DFT results

With DFT-PBE, we obtain for Ba2CuTeO6 [I4/mmm] a largest spin moment on one atom of 0.763 μB.
Calculations on ZrNbSiGe [Pmm2] with DFT-PBE yield a volume of 17.6 Å³ per atom.
With PBE+D3, we obtain for Janus SnSSe (ε_biax = -0.8% in the (0001) plane) a volume of 24.5 Å³ per atom.
With DFT-PBEsol, we obtain for GePb2O6 [C2] a density of 8.171 g/cm³, a mean distance to the nearest neighbour of 1.940 Å, a lattice constant a of 10.38 Å, a lattice constant b of 4.109 Å, a lattice constant c of 5.851 Å and a β of the conventional cell of 108.2 °.
Calculations on K6ZnS4 [P6_3mc] (-0.75% [11-20] uniaxial strain) with HSE06@PBE yield a calculated smallest direct gap of 3.069 eV.
With DFT (LDA), we obtain for SiGeN2O [P2_1] (remark: doubtful) a hole mass (harmonic mean over directions) of 1.917 m_e.
With DFT-PBEsol, we obtain for Cs2NaF3 [P-3m1] a volume of 21.3 Å³ per atom.
With MACE-MPA-0 (machine-learned potential), we obtain for TiMoN2 [P63/mmc] (+2% biaxial strain in the (0001) plane) an energy relative to the unstrained cell of 16.88 meV/atom and a mean in-plane stress, positive in tension of 13.02 GPa.
With HSE06@PBE, we obtain for a freestanding sheet of GeBiSbTe4 (both in-plane lattice constants changed by +0.5%) (remark: doubtful) an electron affinity of 4.84 eV.
With DFT-PBEsol, we obtain for Co3Ni4Ge4 [P3m1] a formation energy of -0.25 eV per atom.
With DFT-PBEsol, we obtain for BaLaCo2O6 [P4/mmm] (ferromagnetic) (remark: doubtful) a largest spin moment on one atom of 1.694 μB.
Calculations on PtNiCu2Al4 [Pmmm] (ε_biax = +1% in the (001) plane) with MACE-MPA-0 (machine-learned potential) (remark: doubtful: it relaxed to a cell whose proportions differ from the given one's by over 8%) yield an energy relative to the unstrained cell of 1.089 meV/atom and a mean in-plane stress, positive in tension of 1.340 GPa.
Calculations on CdHg5S6 [Pm] (ε_biax = -1.5% in the (001) plane) with PET-OMat-S (machine-learned potential) yield a volume of 26.4 Å³ per atom.
With PBE+SOC, we obtain for LiY6Ag [P-6m2] a density of states within about 0.2 eV of the Fermi level of 1.578 states/eV per atom.
Calculations on Sc2Ge2Te5 [P-3m1] (ε_biax = -0.75% in the (0001) plane) with DFT (LDA) yield an energy relative to the unstrained cell of 0.929 meV/atom and a mean in-plane stress, positive in tension of -0.737 GPa.
Calculations on CuPbAs [P4_2/mmc] with SevenNet-0 (machine-learned potential) yield an elastic constant C11 of 93.04 GPa, an elastic constant C12 of 19.53 GPa, an elastic constant C13 of 22.85 GPa, an elastic constant C33 of 26.36 GPa and an elastic constant C44 of -7.08 GPa.
With DFT-PBEsol, we obtain for Si5C3 [Cm] (-0.8% biaxial strain in the (001) plane) a density of states within about 0.2 eV of the Fermi level of 0.121 states/eV per atom, an energy relative to the unstrained cell of 1.539 meV/atom and a mean in-plane stress, positive in tension of -2.320 GPa.
With DFT-PBE, we obtain for a freestanding sheet of bismuth telluride an electron affinity of 4.48 eV.
With PW91, we obtain for SnSi2 [I4/mmm] a density of states within about 0.2 eV of the Fermi level of 0.472 states/eV per atom, a mean Fermi velocity of 11.68 10⁵ m/s and an energy relative to the I41/amd structure of 118.7 meV/atom.
Calculations on LaYAl2O6 [P4/mmm] with LAK yield an electron effective mass of 0.52 electron masses.
With DFT (LDA), we obtain for cadmium metastannate [Cm] (remark: doubtful: it includes the strain energy of another functional's geometry) a formation energy of -1.62 eV per atom.
With DFT-PBE, we obtain for SnGeO4 [I4_1/a] a calculated band gap of 0.97 eV.
Calculations on ScAlP2 [P3m1] (at 2 GPa) with DFT (LDA) yield a calculated smallest direct gap of 1.640 eV.
With SCAN, we obtain for MnZnO2 [Pm] (in the CoZnO2 lattice) a largest spin moment on one atom of 4.270 μB.